Within DFT-r2SCAN, tetragonal MgIn2SiN4 [I-42m] is found to have a total (electronic + ionic) dielectric constant of 10.2.
tetragonal AgAlO2 (silver aluminum oxide) [I-42d] was studied in DFT (LDA), where its formation energy from the elements equals -2.07 eV per atom.
tetragonal CrFeSe2 (chromium iron selenide) [P-4m2] was studied in r²SCAN+rVV10 (remark: not the ground state; doubtful), where its lowest optical phonon frequency at Γ (imaginary shown as negative) equals -171.7 cm^-1.
tetragonal Hf-Mo-Ni compound Hf2MoNi [P4/mmm] (on the lattice of Hf2MoPd) was studied in vdW-DF3-opt1, where its density of electronic states g(E) within roughly 0.2 eV on either side of the Fermi level equals 0.876 states/eV per atom and its ⟨v_F⟩ equals 3.533 10⁵ m/s.
Within DFT-PBEsol, MnFeNiGa [F-43m] is found to have an elastic stiffness c12 of 183.2 GPa, an elastic stiffness c44 of 148.1 GPa, a largest local magnetic moment (spin contribution) of 2.722 Bohr magnetons, a Poisson's ratio ν_H in the Hill approximation of 0.317, an isotropic aggregate V_P of 6.109 km/s and a polycrystalline transverse sound velocity of 3.164 km/s.
Within DFT-r2SCAN, trigonal BaSrAl2Ga2O8 [P-3] is found to have an atomic volume of 14.1 Å³ per atom.
Within PET-MAD-S 1.6 (machine-learned potential), RhZn2Ga [P4/mmm] (remark: without LO-TO splitting) is found to have a maximum zone-center phonon frequency (no LO-TO splitting) of 219 cm^-1.
Within DFT-r2SCAN, monoclinic PdCuO2 (palladium copper oxide) [C2/m] (on the lattice of PdAgO2) is found to have a density of electronic states g(E) within roughly 0.2 eV on either side of the Fermi level of 0.286 states/eV per atom.
Within DFT-HSE06, tetragonal Sc-Pt-Al compound ScPt5Al2 [I4/mmm] (on the lattice of YPt5Al2) is found to have a density of electronic states g(E) within roughly 0.2 eV on either side of the Fermi level of 0.159 states/eV per atom.
TiAl3-type Pd3In [I4/mmm] (at 5 GPa) was studied in PET-OMat-S (machine-learned potential), where its atomic volume equals 15.9 Å³ per atom.
orthorhombic Na2GeBr2Cl2 [Cmmm] was studied in AM05, where its lowest optical phonon frequency at Γ (imaginary shown as negative) equals 30.47 cm^-1.
Within DFT-HSE06, trigonal Ga2AlAsSb2 [P3m1] (+2.25% uniaxial strain along [0001], other dimensions held) is found to have a strain energy of 5.110 meV/atom and a uniaxial stress (tension positive) of 2.629 GPa.
Within PBEsol+D3, trigonal CsKPbF6 (cesium potassium lead fluoride) [P3m1] (-1% biaxial strain in the (0001) plane) is found to have a strain energy of 0.624 meV/atom and an average in-plane stress (σ_xx + σ_yy)/2 (tensile > 0) of -0.502 GPa.
Within r²SCAN+D3(BJ), trigonal As5P3 [P3m1] is found to have an atomic volume of 23.2 Å³ per atom.
Pb3MgSnTe5 [R3m] was studied in PET-OMAD-S (machine-learned potential), where its elastic stiffness c44 equals 34.99 GPa, its Poisson's ratio ν_H in the Hill approximation equals 0.287, its isotropic aggregate V_P equals 3.020 km/s, its polycrystalline transverse sound velocity equals 1.649 km/s and its Debye temperature Θ_D from the average sound velocity equals 173.6 K.
Within DFT (LDA), NbWCr2 [Fm-3m] is found to have a formation energy from the elements of 0.01 eV per atom.
Mg3BN3 [P4/mmm] (+2% biaxial strain in the (001) plane) was studied in DFT-r2SCAN, where its length of lattice vector a equals 3.139 angstrom, its unit-cell parameter c equals 7.790 angstrom, its calculated density equals 2.721 g/cm^3, its average distance from each atom to its closest neighbor equals 1.750 angstrom, its shortest Mg–X distance (X in the first shell) equals 2.002 angstrom and its largest Mg–ligand distance in the first coordination shell equals 2.287 angstrom. In experiments on Mg3BN3 (tetragonal, high-pressure phase), the density is 2.8 g/cm³ (calculated from lattice parameters).
Within WC, trigonal Zn3S2Te [P3m1] (remark: doubtful: the gap is so narrow that the bands may be inverted) is found to have a CBM effective mass of 0.10 mₑ.
PtRhCu6 [P4/mmm] was studied in DFT-HSE06, where its formation energy from the elements equals -0.07 eV per atom.
Within LAK, rhombohedral SnGe2C [R3m] is found to have a density of electronic states g(E) within roughly 0.4 eV on either side of the Fermi level of 0.036 states/eV per atom.
orthorhombic AgAuCuVTe4 [P222] was studied in DFT (LDA) (remark: doubtful), where its CBM effective mass equals 1.28 mₑ.
Within vdW-DF3-opt2, HgAlSBr [P3m1] is found to have a direction-averaged hole mass m_h (harmonic mean) of 0.626 mₑ.
Within HISS, orthorhombic K4SiGeP4 [I222] (-2% uniaxial strain along [001]) is found to have a theoretical E_gap of 2.13 eV.
Within r²SCAN+rVV10, VHf2S2Se4 [C2] is found to have a magnetic moment of 0.12 μB/atom.
Y2S2Te [P-3m1] was studied in r²SCAN-L, where its formation energy from the elements equals -2.08 eV per atom.
InBiSb2Se2Te4 [Pm] was studied in HSE06+D3(BJ), where its theoretical E_gap equals 0.47 eV.
Within DFT-r2SCAN, Ca2Sb2O7 [C2/m] is found to have a formation energy from the elements of -2.18 eV per atom.
cubic Ta-Cr compound TaCr [Pm-3m] was studied in PET-OMAD-S (machine-learned potential), where its bulk modulus B_0 equals 209 GPa.
hexagonal Mg-Ca compound Mg3Ca [P63/mmc] was studied in DFT-PBEsol, where its ρ(300 K) equals 12.7 μΩ·cm.
Within DFT (LDA), tetragonal Al2SSe2 [I41md] is found to have a CBM effective mass of 0.36 mₑ.
Within DFT-PBEsol, orthorhombic V2MoO8 (vanadium molybdenum oxide) [Cmm2] (-1.5% uniaxial strain along [010]) is found to have a strain energy of 2.086 meV/atom and a uniaxial stress (tension positive) of -3.315 GPa.
Within DFT-PBEsol, tetragonal LaCu2BiO2Se2 [P4mm] (+1.5% biaxial strain in the (100) plane, other dimensions held) (remark: without LO-TO splitting) is found to have a maximum zone-center phonon frequency (no LO-TO splitting) of 411 cm^-1.